## MgZnAs2 (Pca2_1)
r²SCAN+rVV10 results
density ρ: 4.81 g cm⁻³
E_compound − E_competing phases: 81 meV per atom
cohesive energy: 2.78 eV/atom

## Al2TeO6 (P-31m)
r2SCAN meta-GGA results
density ρ: 5.53 g cm⁻³
E_compound − E_competing phases: 90 meV per atom
cohesive energy: 5.23 eV/atom

## ScAl(BO3)2 (R-3)
r2SCAN meta-GGA results
density ρ: 3.53 g cm⁻³
E_compound − E_competing phases: 2 meV per atom
cohesive energy: 6.82 eV/atom

## ZnB2O4 (zinc metaborate) (I-4), no spin
r²SCAN+U results
density ρ: 4.32 g cm⁻³
measured: ZnB2O4 (phase not stated): density 4.2 g/cm³ (single crystal)

## ThAuH (Cmcm)
r2SCAN meta-GGA results
density ρ: 13.24 g cm⁻³
E_compound − E_competing phases: -37 meV per atom
cohesive energy: 4.59 eV/atom
total density of states (TDOS) at E_F: 0.48 per eV per atom

## LaCu3Ni4O12 (Im-3)
r2SCAN meta-GGA results
density ρ: 6.68 g cm⁻³
E_compound − E_competing phases: -17 meV per atom
cohesive energy: 4.71 eV/atom
total density of states (TDOS) at E_F: 0.17 per eV per atom

## Lu2Sc2O4(OH)2Se (R3m)
vdW-DF-cx results
density ρ: 6.38 g cm⁻³
E_compound − E_competing phases: 62 meV per atom

## NaAg7MnGa7O8S8 (P1)
r2SCAN meta-GGA results
density ρ: 4.86 g cm⁻³
E_compound − E_competing phases: 95 meV per atom
cohesive energy: 3.92 eV/atom

## alpha-V2O5 (Pmmn)
r²SCAN+D4 results
density ρ: 3.46 g cm⁻³
E_compound − E_competing phases: 14 meV per atom
measured: density 3.357 g/cm³ (rhombic, 291 K)

## Ba2PbTiO6 (Pm)
r2SCAN meta-GGA results
density ρ: 7.23 g cm⁻³
E_compound − E_competing phases: 20 meV per atom
cohesive energy: 5.50 eV/atom

## Hf6MnRu5 (Immm)
r2SCAN meta-GGA results
density ρ: 13.55 g cm⁻³
E_compound − E_competing phases: 19 meV per atom
cohesive energy: 6.80 eV/atom
total density of states (TDOS) at E_F: 0.20 per eV per atom

## PaVO5 (Pba2)
r2SCAN meta-GGA results
density ρ: 6.30 g cm⁻³
E_compound − E_competing phases: 10 meV per atom
cohesive energy: 6.76 eV/atom